Simulation summary

compound  method  remark  result
hexagonal TaS2(0001)/tetragonal CaWO4(101)  r2SCAN+rVV10  this method failed a lab check: work of separation  work of separation W_sep 0.344 J m-2
P41212 SiO2(101) on R-3m B(10-11)  r2SCAN+rVV10  -  work of separation W_sep 3.46 J m-2; shortest interatomic distance across the interface 1.40 Å; interface dipole potential step ΔV 0.457 eV
monoclinic GdNbO4(110)/tetragonal CuGaS2(101)  r2SCAN+rVV10  -  work of separation W_sep 1.13 J m-2; shortest interatomic distance across the interface 1.91 Å; interface dipole potential step ΔV -2.12 eV
P6/mmm CoSn(10-10) on P-3m1 CaZn2P2(10-11)  r2SCAN+rVV10  this method failed a lab check: work of separation  work of separation W_sep 1.31 J m-2
trigonal ZrTe2(0001)/cubic GaP(111)B  r2SCAN+rVV10  this method failed a lab check: work of separation  work of separation W_sep 0.251 J m-2
tetragonal KrF2(112)/tetragonal CaO2(001)  r2SCAN+rVV10  -  work of separation W_sep 0.324 J m-2; shortest interatomic distance across the interface 2.06 Å; interface dipole potential step ΔV 2.02 eV
orthorhombic BaTiO3(100)/trigonal Te(10-10)  r2SCAN+rVV10  -  work of separation W_sep 0.449 J m-2; shortest interatomic distance across the interface 2.54 Å; interface dipole potential step ΔV 0.311 eV
F-43m CdSe(100) on Pm-3m SrTiO3(100)  r2SCAN+rVV10  -  work of separation W_sep 0.667 J m-2; shortest interatomic distance across the interface 2.18 Å; interface dipole potential step ΔV 2.03 eV
Im-3m K(110) on Pnna GeAsSe(001), fit 2  r2SCAN+rVV10  this method failed a lab check: work of separation  work of separation W_sep 1.21 J m-2
cubic CoSi2(111)/cubic RhSi(111)  r2SCAN+rVV10  -  work of separation W_sep 3.97 J m-2; shortest interatomic distance across the interface 2.42 Å; contact potential 0.614 eV
tetragonal Mo5Ge3(100)/cubic Sr3SnO(100)  r2SCAN+rVV10  -  work of separation W_sep 1.94 J m-2; shortest interatomic distance across the interface 2.21 Å; contact potential 1.11 eV
cubic InSb(110)/rhombohedral AgInO2(01-12), fit 2  r2SCAN+rVV10  -  work of separation W_sep 0.577 J m-2; shortest interatomic distance across the interface 2.25 Å; interface dipole potential step ΔV -0.119 eV
Immm V3B4(001) on R-3m Ba3As2O8(0001)  r2SCAN+rVV10  this method failed a lab check: work of separation  work of separation W_sep 0.602 J m-2
cubic Ge(100)/tetragonal In2S3(001)  r2SCAN+rVV10  -  work of separation W_sep 0.711 J m-2; shortest interatomic distance across the interface 2.31 Å; interface dipole potential step ΔV -0.249 eV
two-layer Ag2IF(H2O)  r2SCAN+rVV10  -  ideal work of separation 0.569 J m-2; shear stiffness K_s 26.0 GPa/nm; van der Waals gap (nucleus to nucleus) 0.514 Å
Pm-3n V3Sb(111) on P-3m1 Hf2N2S(0001)  r2SCAN+rVV10  this method failed a lab check: work of separation  work of separation W_sep 2.63 J m-2